{"compound": "ZnCrSe2", "space_group": "P-4m2, tetragonal", "method": "HSEsol", "crystallographic density Dx [g/cm^3]": 4.99, "energy relative to competing phases [meV/atom]": 178}
{"compound": "strontium orthostannate", "space_group": "Cmce, orthorhombic", "method": "r2SCAN meta-GGA", "magnetic moment [μ_B/atom]": 0.00}
{"compound": "LaRh4Sn3Sb9", "space_group": "R3, rhombohedral", "method": "HSE06 hybrid DFT", "calculated energy gap [eV]": 0.00}
{"compound": "silver niobium oxide", "space_group": "R3c, rhombohedral", "method": "r²SCAN+rVV10", "pressure dependence of the mean index of refraction d⟨n⟩/dP [10⁻³ per GPa]": 9.74, "maximum stress-optic coefficient [per TPa]": 93.32, "largest longitudinal-mode acousto-optic figure of merit [10⁻¹⁵ s³/kg]": 21.20, "maximum Brillouin figure of merit n⁷p²/(ρv) [10⁻⁹ m² s/kg]": 1598}
{"compound": "PtSnO3", "space_group": "R-3, rhombohedral", "system": "temperature: 300, mass of: Pt, mass: 72.6", "method": "Boltzmann equation in r²SCAN+rVV10, with Pt's mass set to 72.6", "off-diagonal share of the phonon thermal conductivity at room temperature from r2SCAN Boltzmann transport with one atomic species assigned a different mass [%]": 1.00, "r2SCAN BTE 4ph share of heat-carrying phonon scattering at room temperature with mass substitution on one element [%]": 3.0, "mean free path Λ50 at which the normalized cumulative κ_lat reaches 0.5 (r²SCAN BTE, one element's mass modified, T = 300 K) [nm]": 152.8, "lattice thermal conductivity along the a axis at room temperature from the Boltzmann transport equation in r2SCAN with the atomic mass of one element changed [W/mK]": 30.17, "r2SCAN lattice thermal conductivity κ_lat in the b direction at room temperature from the Boltzmann transport equation with one element's mass altered [W/mK]": 30.17, "lattice thermal conductivity along the c axis at room temperature (BTE, r2SCAN, one element's mass modified) [W/mK]": 3.27}
{"compound": "TiTa4N6", "space_group": "P6322, hexagonal", "system": "gap: HSE06, wavelength: 248, period: 100, width: 30, height: 240", "method": "Meep, on r²SCAN", "remark": "a lower bound", "WGP ER (λ = 248 nm) [dB]": 63.8}
{"compound": "Mo2CS2", "space_group": "R-3m, rhombohedral", "method": "r²SCAN+rVV10", "calculated energy gap [eV]": 0.00}
{"compound": "LaNbO4", "space_group": "P21/c", "method": "r2SCAN meta-GGA", "fully quasi-harmonic mean linear thermal expansivity at room temperature computed with r2SCAN [ppm/K]": 8.0, "r²SCAN fraction of the positive part of CTE(300 K) compensated by modes with γi < 0 [%]": 0.00, "lowest linear thermal expansion coefficient in any direction at room temperature (r2SCAN) [ppm/K]": -1.0, "maximum directional CTE α_max (r2SCAN, 300 K) [ppm/K]": 13.3, "thermal expansion coefficient along the axis of lowest expansion at room temperature calculated with r2SCAN [ppm/K]": -1.0, "measured": "LaNbO4 (fergusonite, C2/c): linear thermal expansion coefficient 15.3 10⁻⁶/K (298 to 773 K, undoped, on cooling in moist Ar, dilatometry)"}
{"compound": "Sr2VMoO6", "space_group": "P4/mmm, tetragonal", "method": "r2SCAN meta-GGA", "volume per atom [Å³/atom]": 12.0}
{"compound": "Li2Pd2H5", "space_group": "P4/mmm", "system": "spin-orbit: if heavy", "method": "r2SCAN meta-GGA", "logarithmic average phonon frequency ω_log in r2SCAN, including any spin-orbit correction [meV]": 47.0, "clean-limit London penetration depth (r2SCAN, with any spin-orbit correction) [nm]": 37, "ξ0 (clean limit, r2SCAN + any SOC correction) [nm]": 240, "spread of the SC gap Δ(k) over the FS (r2SCAN, incl. any SOC correction) [%]": 46, "λ⟨ω²⟩ (r2SCAN, with any SOC correction) [meV²]": 3847}
{"compound": "SrTa2O6", "space_group": "P-31m", "method": "r²SCANh", "magnetic moment [μ_B/atom]": 0.00}
{"compound": "cadmium tin phosphide chalcopyrite", "system": "temperature: 300", "method": "r²SCAN+rVV10", "lattice thermal conductivity along the most conductive direction at room temperature (BTE, r2SCAN) [W/mK]": 16.87, "lattice contribution to the thermal conductivity at room temperature (directional average, single isotope per element, r2SCAN + BTE) [W/mK]": 17.52, "Γ_4ph/Γ_total of heat-carrying phonons at room temperature (r2SCAN, BTE) [%]": 18.7, "phonon mean free path at 50% cumulative lattice thermal conductivity at room temperature (BTE, r2SCAN) [nm]": 312.5, "κL along a at room temperature (BTE, r2SCAN) [W/mK]": 16.69, "lattice contribution to the thermal conductivity along b at room temperature (Boltzmann transport, r2SCAN meta-GGA) [W/mK]": 16.69, "measured": "thermal conductivity 14 W/(m K) (chalcopyrite, 300 K)"}
{"compound": "Ba4Fe4O11", "space_group": "I4/mmm, tetragonal", "method": "r2SCAN meta-GGA", "crystallographic density Dx [g/cm^3]": 6.28, "energy relative to competing phases [meV/atom]": 23, "cohesive energy [eV/atom]": 5.33}
{"compound": "magnesium bismuthide", "space_group": "P42/nmc, tetragonal", "method": "r2SCAN meta-GGA", "lattice thermal conductivity along the most conductive direction at room temperature (BTE, r2SCAN) [W/mK]": 3.11}
{"compound": "alpha-HgI2", "space_group": "P42/nmc", "method": "r²SCAN+rVV10", "B0 [GPa]": 15, "measured": "bulk modulus 14.83 GPa (tetragonal, 293 K, isothermal, Hill average from single-crystal constants, ultrasonic pulse)"}
{"compound": "LiMgScWN4", "space_group": "Pc, monoclinic", "method": "r2SCAN meta-GGA", "dh [pC/N]": 13.0, "largest shear component of the piezoelectric tensor dij [pC/N]": 34.0, "maximum thickness-shear mode (TSM) coupling k² [%]": 25.4}
{"compound": "Li2SnS2", "space_group": "P-3m1", "method": "r2SCAN meta-GGA", "B0 [GPa]": 49}
{"compound": "AgCuPa2N4", "space_group": "P-6m2", "method": "HSE06 hybrid DFT", "optical permittivity ε_opt": 7.25, "frequency of the softest optical mode at the Brillouin-zone center [1/cm]": 26, "maximum zone-center phonon frequency with LO-TO splitting [1/cm]": 719}
{"compound": "RbAuZn2", "space_group": "R3m, rhombohedral", "system": "spin-orbit: if heavy", "method": "the bands' velocities (r²SCAN, with PBEsol's spin-orbit correction)", "Drude plasma frequency from r2SCAN, SOC-corrected where applicable [eV]": 5.27}
{"compound": "RhSbSe", "space_group": "P213, cubic", "method": "r2SCAN meta-GGA", "magnetic moment [μ_B/atom]": 0.00}
{"compound": "Cs2LiBi", "space_group": "P63/mmc, hexagonal", "method": "HSE06+D3", "enthalpy of formation [eV/atom]": -0.47}
{"compound": "Zr7TaN8", "space_group": "P-6m2, hexagonal", "method": "r²SCAN with the coupling to phonons", "electronic specific heat coefficient γ calculated with r2SCAN [mJ/(mol K²)]": 12.50}
{"compound": "Al3AsS3", "space_group": "Cm, monoclinic", "method": "r2SCAN meta-GGA", "B0 [GPa]": 46}
{"compound": "Sm8Bi", "space_group": "I4/mmm", "method": "r²SCAN+rVV10", "crystallographic density Dx [g/cm^3]": 8.05, "energy relative to competing phases [meV/atom]": 95, "DOS at EF [per eV per atom]": 1.23}